## aqueous half-reaction [SbF4(OH)2]⁻ + 2 H⁺ + 2 e⁻ ⇌ [SbF4(H2O)]⁻ + H2O
ωB97M-V/SMD//B3LYP-D4 with 12 explicit outer waters plus a DLPNO-CCSD(T) correction found without them results
remark: the method's mean absolute error on like measurements is 0.08 V
standard-state reduction potential referenced to SHE: 0.49 V

## aqueous-phase redox equilibrium [Ru(C2H6O7P2)(H2O)4]⁺ + e⁻ ⇌ [Ru(C2H6O7P2)(H2O)4]⁰, ligand, in any protonation state: 1-hydroxyethane-1,1-diphosphonate
r²SCAN-D4/SMD//B3LYP-D4 with 12 explicit outer waters results
remark: the method's mean absolute error on like measurements is 0.30 V
standard-state reduction potential referenced to SHE: -0.38 V